Task: estimate the LAK result for Hf2TiTe6 (C2/m) (remark: doubtful: it includes the strain energy of another functional's geometry).
Answer: formation energy per atom -0.78 eV/atom

Task: estimate the LDA result for HgGa2SeTe3 (P1) (remark: doubtful: it includes the strain energy of another functional's geometry).
Answer: formation energy per atom -0.30 eV/atom

Q: What does r²SCAN give for Zr6CdAg (Pm-3)?
A: The formation energy per atom is -0.06 eV/atom.

Task: estimate the MACE-MPA-0 (machine-learned potential) result for SrCaAl4O8 (F-43m).
Answer: formation energy per atom -2.98 eV/atom

Task: estimate the SG4 result for Ba3SrGe2S8 (Pm).
Answer: formation energy per atom -1.45 eV/atom

Task: estimate the HSE06+D3(BJ) result for ZrTeS4 (P2/m).
Answer: formation energy per atom -0.93 eV/atom

Q: What does r2SCAN+SOC give for ordered Sr0.5Ca1.5Li (P4mm)?
A: The formation energy per atom is 0.01 eV/atom.

Q: What does PET-MAD-S 1.6+D3(BJ) (machine-learned potential) give for ordered Hf0.75Zr0.25S2 (Pm)?
A: The formation energy per atom is -1.90 eV/atom.

Q: What does GGA-PBEsol give for ordered PbGe0.75Sn0.25 (R3m)?
A: The formation energy per atom is 0.25 eV/atom.

Task: estimate the GGA-PBEsol result for Rh4Zn3Al (I4/mmm).
Answer: formation energy per atom -0.59 eV/atom

Q: What does GGA-PBEsol give for NiGaSb (R-3m)?
A: The formation energy per atom is -0.23 eV/atom.

Q: What does PET-MAD-S 1.6 (machine-learned potential) give for cubic perovskite RbZnF3 (Pm-3m)?
A: The formation energy per atom is -2.84 eV/atom.